Li2MgSnS4 in I-4 | r²SCAN | shear elastic modulus: 17 GPa | tensile modulus: 45 GPa